- MnFeAl (P4/nmm): vdW-DF-cx mean density of states in a window of roughly ±0.2 eV centred on E$_{F}$ 0.983 states/eV per atom, electron spin polarization in an energy window around E$_{F}$ 31.85 %, max. atomic spin moment m$_{s}$ 1.682 Bohr magnetons
- ZrRh$_{2}$, (100) film, about 11 Å thick, with Ru for the outermost Rh: GGA-PBEsol work function Φ 4.0 eV
- zircon-type yttrium orthovanadate, K replacing Y, 1 in 6: M06 calculated gap between the highest occupied and lowest unoccupied levels 0.000 eV, net magnetic moment of the simulation cell (spin only) 2 Bohr magnetons, max. atomic spin moment m$_{s}$ 0.278 Bohr magnetons
- Sr$_{3}$Mn$_{2}$NiO$_{9}$ (P$\bar{3}$m1): r²SCAN ρ$_{calc}$ 5.809 g/cc, average nearest-neighbor distance ⟨d$_{NN}$⟩ 2.053 Å, cell parameter a 5.374 Å, c-axis length 6.578 Å, mean bond length at the Ni site for 6-fold coordination 1.899 Å, mean bond length at the Mn site for 6-fold coordination 1.900 Å
- Ag$_{5}$Al$_{3}$, (100) film, about 9 Å thick ({103} on the underlying tetragonal axes), with Cu for the outermost Ag: rMS-RPBEl work function Φ 4.2 eV
- Ta$_{2}$W$_{3}$Mo$_{4}$ (P$\bar{3}$m1), (11$\bar{2}$0) surface plane, 6.7 Å film: GGA-PBEsol work function Φ 4.8 eV
- HfTi$_{7}$Ta$_{4}$Fe$_{4}$ (C2/m): PBEsol+DMFT calculated band gap E$_{g}$ 0.0 eV
- CuGeAsS (R3m), (11$\bar{2}$0) surface plane, 7.6 Å film: r²SCAN+SOC valence band maximum below the vacuum level 5.2 eV
- PbSn$_{4}$S$_{5}$ (I4), neutral Sn-on-S antisite (next to 1 Pb and 5 Sn), 30-atom cell: HSE (remark: doubtful: the cells may differ in a second way, such as a distortion that only some of them made, so their differences needn't come from the stated change) calculated gap between the highest occupied and lowest unoccupied levels 0.050 eV
- GeSi$_{11}$ (R3), N replacing Ge, 1 in 4: GGA-PBEsol ΔE$_{sub}$ 0.9 eV
- In6SnP4As2Sb (C2), far pair: HSE calculated gap between the highest occupied and lowest unoccupied levels 0.000 eV
- Sc$_{5}$TiAs$_{6}$ (C2/m), (010) surface plane, 11.4 Å film: r²SCAN mean density of states in a window of roughly ±0.2 eV centred on E$_{F}$ 0.313 states/eV per atom
- La3Pt2In3 (P-62m), Ca substituting for La, 1 in 9: GGA-PBEsol cell parameter a 7.773 Å, c-axis length 3.876 Å, average of the 10 shortest interatomic distances from the doping site 3.224 Å, ΔV$_{atom}$/V$_{atom}$ -0.852 %
- HgZnSeTe (Pmn2$_{1}$), (100) surface plane, 6.4 Å film: HSE (remark: doubtful: it includes the strain energy of another functional's geometry) surface energy per unit area 0.2 J/m2
- CeNiSi$_{4}$ (Cmcm): PET-OMat-S (machine-learned potential) ΔE$_{f}$ -0.4 eV per atom
- Mn2VPO7 (Cm), neutral Li interstitial, 33-atom cell: AM05 net magnetic moment of the simulation cell (spin only) 29 Bohr magnetons, max. atomic spin moment m$_{s}$ 3.959 Bohr magnetons
- KCuH2 (I-42d), neutral Cu vacancy, 32-atom cell, from the pure elements: AM05 (remark: doubtful: it includes the strain energy of another functional's geometry) formation energy 1.1 eV
- Mg$_{4}$SnTeSe$_{4}$ (Cm): PET-OMat-S (machine-learned potential) atomic volume 30 A^3/atom
- YHOSe (P2$_{1}$/m): r²SCAN+D3(BJ)-ATM (remark: doubtful) orientationally averaged effective hole mass (harmonic average) 0.854 mₑ
- In$_{5}$AlN$_{3}$As$_{3}$ (Cm), Se replacing As (site 2 of 3), 1 in 9: r²SCAN cell parameter a 14.59 Å, cell parameter along the b axis 3.882 Å, c-axis length 8.815 Å, average of the 4 shortest interatomic distances from the doping site 2.682 Å, ΔV$_{atom}$/V$_{atom}$ 0.619 %
- YTlSSe (P6$_{3}$mc): TM calculated E$_{g}$ (direct) 2.397 eV
- MoNi$_{5}$ (Cmmm): HSE calculated band gap E$_{g}$ 0.0 eV
- NiAg$_{8}$ (I4/mmm), Pt replacing Ag (next to 10 Ag and 2 Ni), 1 in 24: r²SCAN ΔE$_{sub}$ -0.2 eV
- Co8Pt (I4/mmm), neutral H interstitial, 27-atom cell, Pt-rich: r²SCAN+rVV10 (remark: doubtful: it includes the strain energy of another functional's geometry) formation energy 0.4 eV
- TaNi$_{3}$, (0001) film, about 13 Å thick, with Fe for the outermost Ni: BEEF-vdW work function Φ 5.4 eV
- MgCd$_{3}$Zn$_{2}$O$_{6}$ (Pm), Cu replacing Zn (site 1 of 2), 1 in 4: HSE calculated widest band gap in the vicinity of the Fermi level 1.643 eV, calculated gap between the highest occupied and lowest unoccupied levels 1.643 eV, net magnetic moment of the simulation cell (spin only) 1 Bohr magnetons, max. atomic spin moment m$_{s}$ 0.748 Bohr magnetons
- Mg$_{2}$Sc$_{3}$Pd$_{3}$ (P6$_{3}$/mcm), neutral Pd-on-Mg antisite, 32-atom cell, from the pure elements: HSE (remark: doubtful: it includes the strain energy of another functional's geometry) formation energy -0.7 eV
- IrRhCoAl3 (P4mm): DFT-LDA (remark: doubtful: it includes the strain energy of another functional's geometry) ΔE$_{f}$ -0.9 eV per atom
- lanthanum niobate (Cmc2$_{1}$): GGA-PBEsol ΔE$_{f}$ -3.2 eV per atom
- Zr$_{2}$AuAl$_{2}$ (P4/mbm), Pt replacing Au, 1 in 8: r²SCAN mean density of states in a window of roughly ±0.4 eV centred on E$_{F}$ 0.379 states/eV per atom
- Rb4AlIn3Bi4H4 (P3m1): GGA-PBEsol ΔE$_{f}$ -0.2 eV per atom
- Ti$_{3}$C$_{2}$As (P6$_{3}$/mmc), neutral vacant Ti site (6-fold site), 48-atom cell, from the pure elements: r²SCAN+D3(BJ) (remark: doubtful: it includes the strain energy of another functional's geometry) formation energy 7.5 eV